Computed values

- cesium lutetium sulfide (CsLuS2) in R-3m: r²SCAN+rVV10 density of states effective mass for electrons 1.1 m_e, effective density of states for electrons at room temperature 2.9e+19 per cm³, spacing of the two lowest CBs 1.97 eV, hole eff. mass 0.86 m_e, hole DOS effective mass 1.8 m_e, effective DOS N_v (T = 300 K) 6e+19 per cm³
- CsH2 in C2/m: r²SCAN density of states effective mass for electrons 2.6 m_e, effective density of states for electrons at room temperature 1.1e+20 per cm³, spacing of the two lowest CBs 1.07 eV, hole eff. mass 1.7 m_e, hole DOS effective mass 3.1 m_e, effective DOS N_v (T = 300 K) 1.4e+20 per cm³
- LiCuF6 in C2/c: r²SCAN density of states effective mass for electrons 2.3 m_e, effective density of states for electrons at room temperature 8.8e+19 per cm³, spacing of the two lowest CBs 0.17 eV, hole eff. mass 15 m_e, hole DOS effective mass 22 m_e, effective DOS N_v (T = 300 K) 2.7e+21 per cm³
- barium strontium arsenide (BaSr8As6) in R-3: r²SCAN+rVV10 density of states effective mass for electrons 0.85 m_e, effective density of states for electrons at room temperature 2e+19 per cm³, spacing of the two lowest CBs 0.18 eV, hole eff. mass 0.50 m_e, hole DOS effective mass 0.81 m_e, effective DOS N_v (T = 300 K) 1.8e+19 per cm³
- potassium bismuth neptunium oxide (K2BiNpO6) in Fm-3m: r²SCAN density of states effective mass for electrons 50 m_e, effective density of states for electrons at room temperature 8.9e+21 per cm³, spacing of the two lowest CBs 0.83 eV, hole eff. mass 6.7 m_e, hole DOS effective mass 8.5 m_e, effective DOS N_v (T = 300 K) 6.2e+20 per cm³
- zinc chromium titanium oxide (ZnCr2TiO6) in R3: r²SCAN+U density of states effective mass for electrons 9.0 m_e, effective density of states for electrons at room temperature 6.7e+20 per cm³, gap to the next-higher conduction band in the same spin channel 0.00 eV, energy separation to the opposite-spin conduction band minimum 0.01 eV, hole eff. mass 5.6 m_e, hole DOS effective mass 5.8 m_e
- sodium lithium uranium chloride (Na2LiUCl6) in R3: r²SCAN+U density of states effective mass for electrons 17 m_e, effective density of states for electrons at room temperature 1.8e+21 per cm³, gap to the next-higher conduction band in the same spin channel 0.03 eV, energy separation to the opposite-spin conduction band minimum 0.46 eV, hole DOS effective mass 38 m_e, effective DOS N_v (T = 300 K) 5.9e+21 per cm³
- TcTl2I4Br2 in C2/m: r²SCAN+rVV10 density of states effective mass for electrons 1.3 m_e, effective density of states for electrons at room temperature 3.7e+19 per cm³, gap to the next-higher conduction band in the same spin channel 0.22 eV, hole eff. mass 0.94 m_e, hole DOS effective mass 1.8 m_e, effective DOS N_v (T = 300 K) 6.2e+19 per cm³
- sodium manganese iron oxide (Na2MnFeO4) in P2/m: r²SCAN+U density of states effective mass for electrons 1.9 m_e, effective density of states for electrons at room temperature 6.5e+19 per cm³, gap to the next-higher conduction band in the same spin channel 0.38 eV, hole eff. mass 1.5 m_e, hole DOS effective mass 2.7 m_e, effective DOS N_v (T = 300 K) 1.1e+20 per cm³
- Ba2PuO6H in P1: r²SCAN density of states effective mass for electrons 14 m_e, effective density of states for electrons at room temperature 1.3e+21 per cm³, gap to the next-higher conduction band in the same spin channel 0.01 eV, energy separation to the opposite-spin conduction band minimum 0.10 eV, hole eff. mass 5.6 m_e, hole DOS effective mass 4.9 m_e
- C13H18N2OS in Cc: r²SCAN+rVV10 density of states effective mass for electrons 15 m_e, effective density of states for electrons at room temperature 1.4e+21 per cm³, spacing of the two lowest CBs 0.00 eV, hole eff. mass 4.5 m_e, hole DOS effective mass 5.5 m_e, effective DOS N_v (T = 300 K) 3.2e+20 per cm³
- CsAlSbH in R3m: r²SCAN+rVV10 density of states effective mass for electrons 2.3 m_e, effective density of states for electrons at room temperature 8.5e+19 per cm³, spacing of the two lowest CBs 0.65 eV, hole eff. mass 0.55 m_e, hole DOS effective mass 2.2 m_e, effective DOS N_v (T = 300 K) 7.9e+19 per cm³
- C14H15N3OS in P21: r²SCAN+rVV10 density of states effective mass for electrons 3.2 m_e, effective density of states for electrons at room temperature 1.4e+20 per cm³, spacing of the two lowest CBs 0.01 eV, hole DOS effective mass 22 m_e, effective DOS N_v (T = 300 K) 2.6e+21 per cm³, energy offset between the first and second valence bands 0.00 eV
- Hg2SiSe4 in I-4: r²SCAN+rVV10 density of states effective mass for electrons 0.15 m_e, effective density of states for electrons at room temperature 1.4e+18 per cm³, spacing of the two lowest CBs 1.05 eV, hole eff. mass 0.88 m_e, hole DOS effective mass 1.9 m_e, effective DOS N_v (T = 300 K) 6.6e+19 per cm³
- barium zinc titanium oxide (BaZn2Ti2O7) in Imm2: r²SCAN density of states effective mass for electrons 8.1 m_e, effective density of states for electrons at room temperature 5.7e+20 per cm³, spacing of the two lowest CBs 0.66 eV, hole eff. mass 3.9 m_e, hole DOS effective mass 8.7 m_e, effective DOS N_v (T = 300 K) 6.4e+20 per cm³
- C28H20N2O4 in P-1: r²SCAN+rVV10 density of states effective mass for electrons 8.2 m_e, effective density of states for electrons at room temperature 5.9e+20 per cm³, spacing of the two lowest CBs 0.44 eV, hole eff. mass 6.5 m_e, hole DOS effective mass 8.1 m_e, effective DOS N_v (T = 300 K) 5.8e+20 per cm³
- CsGdSe2O8 in P-3: r²SCAN density of states effective mass for electrons 0.92 m_e, effective density of states for electrons at room temperature 2.2e+19 per cm³, gap to the next-higher conduction band in the same spin channel 0.07 eV, energy separation to the opposite-spin conduction band minimum 0.09 eV, hole eff. mass 9.4 m_e, hole DOS effective mass 16 m_e
- FrMgGaF6 in Imma: r²SCAN density of states effective mass for electrons 0.48 m_e, effective density of states for electrons at room temperature 8.4e+18 per cm³, spacing of the two lowest CBs 3.00 eV, hole eff. mass 12 m_e, hole DOS effective mass 16 m_e, effective DOS N_v (T = 300 K) 1.5e+21 per cm³
- Bi2ZnTiO6 (bismuth zinc titanate) in I4mm: r²SCAN density of states effective mass for electrons 0.36 m_e, effective density of states for electrons at room temperature 5.3e+18 per cm³, spacing of the two lowest CBs 0.50 eV, hole eff. mass 2.1 m_e, hole DOS effective mass 4.0 m_e, effective DOS N_v (T = 300 K) 2e+20 per cm³
- potassium thallium scandium fluoride (K2TlSc3F12) in R-3m: r²SCAN density of states effective mass for electrons 14 m_e, effective density of states for electrons at room temperature 1.4e+21 per cm³, spacing of the two lowest CBs 0.00 eV, hole eff. mass 7.5 m_e, hole DOS effective mass 16 m_e, effective DOS N_v (T = 300 K) 1.5e+21 per cm³
- rubidium osmium bromide (Rb3Os2Br9) in P63/mmc: r²SCAN+rVV10 density of states effective mass for electrons 3.4 m_e, effective density of states for electrons at room temperature 1.6e+20 per cm³, spacing of the two lowest CBs 0.00 eV, hole eff. mass 3.8 m_e, hole DOS effective mass 5.7 m_e, effective DOS N_v (T = 300 K) 3.4e+20 per cm³
- Y3TiO8H3 in P21/m: r²SCAN density of states effective mass for electrons 7.3 m_e, effective density of states for electrons at room temperature 4.9e+20 per cm³, spacing of the two lowest CBs 0.00 eV, hole eff. mass 2.6 m_e, hole DOS effective mass 6.5 m_e, effective DOS N_v (T = 300 K) 4.1e+20 per cm³
- CsGaVF6 in P312: r²SCAN+U density of states effective mass for electrons 0.59 m_e, effective density of states for electrons at room temperature 1.1e+19 per cm³, gap to the next-higher conduction band in the same spin channel 1.41 eV, hole DOS effective mass 36 m_e, effective DOS N_v (T = 300 K) 5.5e+21 per cm³, energy separation to the next valence band of the same spin 0.00 eV
- C7H5LaO7S in P-1: r²SCAN+rVV10 density of states effective mass for electrons 9.6 m_e, effective density of states for electrons at room temperature 7.5e+20 per cm³, spacing of the two lowest CBs 0.00 eV, hole eff. mass 10 m_e, hole DOS effective mass 6.8 m_e, effective DOS N_v (T = 300 K) 4.4e+20 per cm³